Calculated properties

Os2GeSi (P21), (11-1) surface by DFT (r2SCAN) (remark: may be polar) → surface energy γ 2.19 J/m^2
TiO2 (Pnnm), (110) surface by DFT (r2SCAN) → surface energy γ 0.43 J/m^2 [measured: TiO2 (rutile, P42/mnm): mean surface energy = 2.2 J/m² (surface enthalpy)]
Mn6SiB2 (111) surface (No. 71) by DFT (r2SCAN) → surface energy γ 1.97 J/m^2
Y5TaWO12 (001) surface (No. 2) by DFT (r2SCAN) (remark: may be polar) → surface energy γ 1.32 J/m^2
CuCrO4 (101) surface (No. 4) by r²SCAN+U+rVV10 (remark: perhaps lowered by a distortion) → surface energy γ 0.45 J/m^2
Cs3Ag2H4Br4F5 (213) surface (No. 111) by r²SCAN+rVV10 → surface energy γ 0.24 J/m^2
ordered Na3Sb0.5P0.5 (111) surface (No. 141) by DFT (r2SCAN) (remark: perhaps lowered by a distortion) → surface energy γ 0.39 J/m^2
Gd3TaO4N2 (310) surface (No. 36) by DFT (r2SCAN) → surface energy γ 1.24 J/m^2